## half-Heusler IrZrSb
GGA-PBEsol results
direction-averaged hole mass mh (harmonic mean): 0.361 mₑ
G_VRH: 74.45 GPa
Young's modulus (Voigt–Reuss–Hill average): 194.1 GPa
single-crystal elastic constant C11: 257.8 GPa
single-crystal elastic constant C12: 118.2 GPa

## TlMgAlCl6 (P312)
HSE results
remark: doubtful
direction-averaged hole mass mh (harmonic mean): 0.733 mₑ

## CdLiP (R-3m)
TASK results
direction-averaged hole mass mh (harmonic mean): 0.318 mₑ

## Ca3SbBr3 (Pm-3m)
WC results
direction-averaged hole mass mh (harmonic mean): 0.313 mₑ

## Cs3PS3 (R3m)
r²SCAN results
remark: doubtful
direction-averaged hole mass mh (harmonic mean): 2.369 mₑ

## Sc4InN5 (I4/m)
GGA-PBEsol results
direction-averaged hole mass mh (harmonic mean): 0.439 mₑ
G_VRH: 142.1 GPa
Young's modulus (Voigt–Reuss–Hill average): 346.3 GPa
single-crystal elastic constant C11: 379.7 GPa
single-crystal elastic constant C12: 112.9 GPa

## Ga2In2STe3 (Pm)
HSE06+D3(BJ) results
direction-averaged hole mass mh (harmonic mean): 0.280 mₑ
G_VRH: 18.79 GPa
Young's modulus (Voigt–Reuss–Hill average): 46.42 GPa
highest Γ-point phonon frequency of the simulation cell: 286.7 cm-1
νH: 0.235

## Sb3GaSe4Te2 (Cm)
r²SCAN+D3(BJ) results
direction-averaged hole mass mh (harmonic mean): 0.387 mₑ
G_VRH: 14.29 GPa
Young's modulus (Voigt–Reuss–Hill average): 36.62 GPa
νH: 0.281

## YLuLi2Se4 (P2/m)
MGGAC results
direction-averaged hole mass mh (harmonic mean): 0.799 mₑ

## Al3P2As (Imm2)
GGA-PBEsol results
direction-averaged hole mass mh (harmonic mean): 0.355 mₑ
G_VRH: 43.65 GPa
Young's modulus (Voigt–Reuss–Hill average): 111.2 GPa
νH: 0.274
Vickers hardness predicted by an empirical model: 6.592 GPa

## GaFrO2 (I-42d)
TASK results
direction-averaged hole mass mh (harmonic mean): 2.191 mₑ

## Al5As2Sb3 (Imm2)
GAM results
direction-averaged hole mass mh (harmonic mean): 0.308 mₑ